HSE06, on the structure from r2SCAN+D4, of the electrons alone, at long wavelengths gives SiTe in Cmc21, no. 36 a HSE06 birefringence of 0.500 and a n (HSE06) of 3.073. Boltzmann equation in the hybrid HSE06 gives Be2GeSiN4 in C2221, no. 20 a relative weight of the Wigner coherence term in κ_lat at room temperature (BTE with the HSE06 hybrid functional) of 0.32 %, a HSE06 Boltzmann-transport lattice thermal conductivity anisotropy (highest/lowest direction) at room temperature of 1.37, a LTC in the most thermally resistive direction at room temperature from the phonon Boltzmann equation at the HSE06 level of 58.72 W/(m K), a HSE06-BTE average phonon linewidth normalized by frequency at room temperature of 0.41 % and a directionally averaged HSE06 κ_L at room temperature of 68.3 W/(m K). HSE06 predicts that orthorhombic BaSi2 in Pnma, no. 62 (temperature: 300) has a κ_L along the highest-κ_L direction (BTE, HSE06, 300 K) of 1.48 W/(m K), a directionally averaged lattice thermal conductivity κ_L of the isotopically pure crystal at room temperature from the HSE06 phonon BTE of 1.32 W/(m K), a four-phonon scattering fraction for heat-carrying phonons at room temperature (BTE, HSE06) of 5.8 %, a Λ at κ_cum/κ_L = 0.5 (HSE06 phonon BTE, 300 K) of 30.6 nm, a lattice thermal conductivity along the a axis at room temperature from the Boltzmann transport equation with HSE06 of 1.15 W/(m K) and a κ_L along b at room temperature (BTE, HSE06) of 1.48 W/(m K). When BaSi2 (Pnma) is measured, the thermal conductivity is 1.55 W/(m K) (293 K). r2SCAN+rVV10 predicts that HgCa2Sb2 in Cmc21, no. 36 has a net magnetic moment μ of 0.00 μ_B/atom.